First-principles data

r2SCAN+rVV10 run on KMgInAs2 [C2/m] finished: mean Bader basin volume V_Bader of K = 24.3 Å³, mean Bader basin volume V_Bader of Mg = 6.7 Å³, mean Bader basin volume V_Bader of In = 25.0 Å³, mean Bader basin volume V_Bader of As = 43.7 Å³
r²SCAN run on Pd5RhHf2 [Pbam] finished: real dielectric function ε1(633 nm) = 29, imaginary permittivity ε″ at 633 nm = 26
HSE06 run on Al2CuLa3O9 [P-3m1] finished: calculated energy gap = 2.5 eV
r2SCAN+rVV10 run on PtLa8P3Te4 [R-3m] finished: mean Bader basin volume V_Bader of La = 23.4 Å³, mean Bader basin volume V_Bader of Pt = 36.2 Å³, mean Bader basin volume V_Bader of P = 33.3 Å³, mean Bader basin volume V_Bader of Te = 42.0 Å³
r2SCAN+rVV10 run on AuCsSiSe3 [C2/m] finished: zz component of the Cs electric-field-gradient tensor in its principal axis system = 8.25 ×10²¹ V/m², EFG asymmetry parameter η at the Cs site = 0.11, absolute value of the nuclear quadrupole coupling constant of cesium = 0.684 MHz, frequency of the uppermost Cs NQR line = 0.146 MHz, zz component of the Si electric-field-gradient tensor in its principal axis system = -2.32 ×10²¹ V/m², EFG asymmetry parameter η at the Si site = 0.89
r²SCAN run on TeSe3O9 [Cc] finished: energy spacing of the two uppermost valence bands = 0.00 eV
r²SCAN run on Zr4Pd3Au [Pm] finished: formation energy per atom = -0.6 eV/atom
HSE06 run on Pa2O2Cl5 [Cmmm] finished: calculated energy gap = 0.6 eV